{"formula": "CuAu-ordered InGaP2", "sg": "P-4m2", "case": "-1.5% biaxial strain in the (001) plane", "xc": "GGA-PBE", "remark": "doubtful", "static relative permittivity": 14.1}
{"formula": "scheelite-type AgTcO4", "sg": "I41/a", "case": "+3% uniaxial strain along [001]", "xc": "GGA-PBEsol", "conduction-band effective mass [m0]": 1.00}